Compound & Symmetry & System & Method & VBM depth below vacuum [eV] \\
\hline
GaAl2As3 & Pmn21 & (100) surface, 12.1 Å film & MS2 & 5.46 \\
lanthanum orthotantalate (LaTaO$_{4}$) & I4$_{1}$/a & (101) facet, 9.7 Å thick & vdW-DF2 & 5.75 \\